Simulation summary

compound  case  method  ECN of O  mean bond length around O [Å]
Pca21-phase ZrO<sub>2</sub> doped with 6.25% Y and 3.12% Si (cation-site basis) and containing 1.56% compensating O vacancies (O-site basis)  σ = 0, single SQS configuration, Zr<sub>29</sub>Y<sub>2</sub>SiO<sub>63</sub>  r²SCAN+rVV10  3.2  2.112
monoclinic (P21/c) ZrO<sub>2</sub> with Gd on 3.12% and Sc on 3.12% of cation sites and compensating vacancies on 1.56% of O sites  σ = 0, single SQS configuration, Zr<sub>30</sub>GdScO<sub>63</sub>  r²SCAN+rVV10  3.4  2.143